Calculated properties

According to GGA-PBE, CrNbO$_{4}$ (chromium niobate) (Cmmm, #65) has a density of states within about 0.2 eV of the Fermi level of 0.152 states/eV per atom, a spin polarisation near the Fermi level of 94.15 % and a largest spin moment on one atom of 2.735 μB. At the MS2 level, Sr$_{2}$HfTiO$_{6}$ (C2/m, #12) shows a mean electron effective mass of 0.74 electron masses. At the DFT-LDA level, La$_{6}$ZnAlC$_{2}$ (P4/mmm, #123) shows a density of states within about 0.2 eV of the Fermi level of 1.077 states/eV per atom. At the GGA-PBEsol level, CdZnTe$_{2}$ (P-4m2, #115) (+0.8% strain applied along the [001] axis) shows a volume of 31 Å³ per atom. According to DFT-LDA, TaSbO$_{5}$ (P2/m, #10) has a hole mass (harmonic mean over directions) of 1.454 m_e. At the PBEsol+D3(BJ) level, In2GaAs3 (P63mc) (+1% biaxial strain in the (0001) plane) shows a calculated band gap of 0.0 eV. According to GGA-PBE, RuNi$_{3}$Ge$_{4}$ (Pm, #6) (+3.6% strain applied along the [001] axis) has a calculated band gap of 0.0 eV. According to GGA-PBEsol, RuPt (P4/mmm, #123) (+0.8% biaxial strain parallel to (001)) has a lowest optical phonon at the zone centre (negative if imaginary) of 163.5 cm⁻¹. According to SevenNet-l3i5 (machine-learned potential), YB$_{6}$ (yttrium hexaboride) (Pm-3m, #221) has a shear modulus (Hill average) of 48.32 GPa, a Young's modulus (Hill average) of 132.7 GPa, an elastic constant C11 of 369.2 GPa, an elastic constant C12 of 77.34 GPa, an elastic constant C44 of 17.87 GPa and a Poisson's ratio (Hill average) of 0.373. In the lab, it shows a Young's modulus of 383 GPa. At the vdW-DF-cx level, BaNi$_{2}$P$_{2}$O$_{8}$ (R-3, #148) (+1% biaxial strain parallel to (10-10)) shows a net magnetic moment of 0.0 μB per atom. At the r2SCAN meta-GGA level, Nb$_{5}$N$_{6}$ (P6$_{3}$/mcm, #193) (-1.5% biaxial strain parallel to (0001)) shows a density of states within about 0.4 eV of the Fermi level of 0.308 states/eV per atom, an energy relative to the unstrained cell of 10.02 meV/atom and a mean in-plane stress, positive in tension of -9.564 GPa. According to rev-vdW-DF2, CoMoS2Se2 (Cm) has a density of states within about 0.2 eV of the Fermi level of 0.692 states/eV per atom.